| Formula | Case | Theory | Remark | Result |
|---|---|---|---|---|
| SiH₂F₂_ad → SiHF₂_ad + H_ad on TiSi₂(021) (C49 phase, Si termination, axes b > c > a) | - | optB88-vdW//rev-vdW-DF2 | the same calculation in rev-vdW-DF2 missed its lab check | forward activation barrier from the adsorbed reactant 0.12 eV; apparent activation barrier, referenced to the gas-phase reactant -0.10 eV |
| the reaction RhO(CH2CHCH2)* → Rh(CH2CHCH2)* + O* on Rh(211) | - | r2SCAN+rVV10//rev-vdW-DF2 | the same calculation in rev-vdW-DF2 missed its lab check; the slab's lower magnetic state isn't used | forward activation barrier from the adsorbed reactant 0.58 eV |
| the reaction CHCCHC(C)CHC* → CCHC(C)CHC* + CH* on Ru(10-11) | - | optB88-vdW//rev-vdW-DF2 | the same calculation in rev-vdW-DF2 missed its lab check | forward activation barrier from the adsorbed reactant 0.65 eV |
| surface reaction Rh(C₂H₄)(CO)₂_ads → Rh(CO)₂_ads + C₂H₄_ads at the Al/Rh-terminated (110) surface of RhAl | - | optB88-vdW//rev-vdW-DF2 | the same calculation in rev-vdW-DF2 missed its lab check | forward activation barrier from the adsorbed reactant 0.58 eV |
| reaction AlH(Me-amd)* → AlH* + Me-amd* on Al-terminated RuAl(100) | Me-amd: N,N'-dimethylacetamidinate | r2SCAN+rVV10//rev-vdW-DF2 | the same calculation in rev-vdW-DF2 missed its lab check | forward activation barrier from the adsorbed reactant 0.33 eV |
| dissociation step EtC5H5(ad) → EtC5H4(ad) + H(ad) on the Ir(211) facet | EtCpH: 1-ethylcyclopentadiene | rev-vdW-DF2 | this method missed its lab check | forward activation barrier from the adsorbed reactant 0.68 eV; apparent activation barrier, referenced to the gas-phase reactant -2.81 eV |
| CuO* → Cu* + O* on Cu(111) | - | r2SCAN+rVV10//rev-vdW-DF2 | the same calculation in rev-vdW-DF2 missed its lab check; the saddle has no imaginary mode on a rigid slab | forward activation barrier from the adsorbed reactant 0.13 eV |
| the reaction Al(CH3CH(CH2)CH3)(Me-amd)* → Al(Me-amd)* + CH3CH(CH2)CH3* on Al/Ir-terminated IrAl(110) | Me-amd: N,N'-dimethylacetamidinate | optB88-vdW//rev-vdW-DF2 | the same calculation in rev-vdW-DF2 missed its lab check | forward activation barrier from the adsorbed reactant 1.06 eV |
| the reaction Ti(cyclo[CCHCHCHCHCH])(C6H6)* → Ti(C6H6)* + cyclo[CCHCHCHCHCH]* on Al-terminated γ-TiAl(110) | - | RPBE//rev-vdW-DF2 | the program warned about an electronic state | forward activation barrier from the adsorbed reactant 0.11 eV |
| elementary step Al(N(CH₃)₂)3Cl* → Al(N(CH₃)₂)3* + Cl* on the Al termination of θ-CuAl₂(001) | - | optB88-vdW//rev-vdW-DF2 | the same calculation in rev-vdW-DF2 missed its lab check | forward activation barrier from the adsorbed reactant 0.95 eV |
| decomposition of adsorbed SiH₂OH to adsorbed SiH₂ and adsorbed OH on the W(110) surface | - | rev-vdW-DF2 | this method missed its lab check | forward activation barrier from the adsorbed reactant 0.58 eV |
| SiHCl₂* dissociation to SiCl₂* + H* over Si-terminated TiSi(210) (lattice constants b < c < a) | - | optB88-vdW//rev-vdW-DF2 | the same calculation in rev-vdW-DF2 missed its lab check | forward activation barrier from the adsorbed reactant 0.58 eV |
| CCN* → C2* + N* on the Si-terminated Mo₃Si(110) surface | - | r2SCAN+rVV10//rev-vdW-DF2 | the same calculation in rev-vdW-DF2 missed its lab check | forward activation barrier from the adsorbed reactant 1.11 eV |
| reaction Mo((CH3)3CN)2* → Mo(CH3C(CH2)(CH3)N)((CH3)3CN)* + H* on Mo(321) | - | rev-vdW-DF2 | this method missed its lab check | forward activation barrier from the adsorbed reactant 0.49 eV |
| Ti(NH₂)Cl₂* → Ti(HCl)(NH)Cl* on N/Ti-terminated TiN(100) | - | rev-vdW-DF2 | this method missed its lab check | forward activation barrier from the adsorbed reactant 2.59 eV |
| reaction Ni(CH2CHCH2)(Cp)* → Ni(cyclo[CCHCHCHCH])(CH2CHCH2)* + H* on Si-terminated NiSi2(111) precovered with 5.2 I per nm² | lateral cell area: 1.15 nm² | r2SCAN+rVV10//rev-vdW-DF2 | the same calculation in rev-vdW-DF2 missed its lab check on clean surfaces' barriers; the surface itself rearranges; DFT didn't follow the whole path | forward activation barrier from the adsorbed reactant 2.23 eV; apparent activation barrier, referenced to the gas-phase reactant 1.09 eV |
| the reaction cyclo[C(CH2CH3)(Si)CHCHCHCH]* → (EtCp)* + Si* on Ru/Si-terminated CsCl-type RuSi(110) | - | RPBE//rev-vdW-DF2 | - | forward activation barrier from the adsorbed reactant 0.52 eV |
| CH₃CCH₂* → CH₃CCH* + H* on Ni/Si-terminated NiSi(111) | - | optB88-vdW//rev-vdW-DF2 | the same calculation in rev-vdW-DF2 missed its lab check | forward activation barrier from the adsorbed reactant 1.43 eV |
| the reaction CH3CCH* → CH3CC* + H* on Al/Ni-terminated NiAl(110) | - | optB88-vdW//rev-vdW-DF2 | the same calculation in rev-vdW-DF2 missed its lab check | forward activation barrier from the adsorbed reactant 1.42 eV; apparent activation barrier, referenced to the gas-phase reactant -0.51 eV |
| CH₂NH* → CHNH* + H* on the Si-terminated CoSi₂(111) surface | - | RPBE//rev-vdW-DF2 | - | forward activation barrier from the adsorbed reactant 0.96 eV; apparent activation barrier, referenced to the gas-phase reactant 0.07 eV |
| C₂H₅* → CH₃* + CH₂* on Si-terminated PtSi(011) (lattice parameters b < a < c) | - | r2SCAN+rVV10//rev-vdW-DF2 | the same calculation in rev-vdW-DF2 missed its lab check | forward activation barrier from the adsorbed reactant 2.66 eV |
| decomposition of *COH to *OH and *C over IrSi(011) with Si termination (axis convention b < a < c) | - | r2SCAN+rVV10//rev-vdW-DF2 | the same calculation in rev-vdW-DF2 missed its lab check | forward activation barrier from the adsorbed reactant 1.03 eV |
| MoO(NH₃)Cl₄* → MoO(NH₂)Cl₄* + H* on the Mo/N-terminated β-Mo₂N(001) surface | - | optB88-vdW//rev-vdW-DF2 | the same calculation in rev-vdW-DF2 missed its lab check; a much lower path may exist | forward activation barrier from the adsorbed reactant 2.23 eV |
| the reaction SiH3* → SiH2* + H* on Si-terminated hexagonal MoSi2(10-11) | - | optB88-vdW//rev-vdW-DF2 | the same calculation in rev-vdW-DF2 missed its lab check | forward activation barrier from the adsorbed reactant 0.01 eV |
| the reaction CH3F* → CH3* + F* on Si-terminated NbSi2(10-12) | - | RPBE//rev-vdW-DF2 | a structure isn't fully relaxed; the reactant is unbound in this method, so this means little | forward activation barrier from the adsorbed reactant 0.80 eV |
| the reaction cyclo[C(CH2CH3)(SiCl3)CHCHCHCH]* → (EtCp)* + SiCl3* on Ni-terminated δ-Ni2Si(100) (axes b < a < c) | - | RPBE//rev-vdW-DF2 | only an estimate, as no saddle converged | forward activation barrier from the adsorbed reactant 1.22 eV; apparent activation barrier, referenced to the gas-phase reactant 0.83 eV |
| reaction cyclo[C(CH3)CH2CH2CHCH]* → MeCpH* + H* on Al/Sc-terminated Al3Sc(111) | MeCpH: 1-methylcyclopentadiene | optB88-vdW//rev-vdW-DF2 | the same calculation in rev-vdW-DF2 missed its lab check | forward activation barrier from the adsorbed reactant 0.73 eV |
| Ti(C₂H₅)Br₃* → Ti(C₂H₄)Br₃* + H* on the Al-terminated Al₃Ti(110) surface | - | r2SCAN+rVV10//rev-vdW-DF2 | the same calculation in rev-vdW-DF2 missed its lab check | forward activation barrier from the adsorbed reactant 1.51 eV |